Formula & Space group & Case & Functional & Result \\
\hline
ordered In0.25Ga0.75P0.25Sb0.75 & P3m1 & uniaxial strain ε = -1% along [1-100] & GGA-PBEsol & density of states within about 0.2 eV of the Fermi energy 0.085 states/eV per atom; E(ε) − E(0) 0.586 meV/atom; uniaxial normal stress (compression negative) -0.699 GPa \\
beta-Sn & - & biaxially strained by +1.6% in the (100) plane & WC+SOC & density of states within about 0.2 eV of the Fermi energy 0.491 states/eV per atom; average Fermi velocity 12.02 10⁵ m/s \\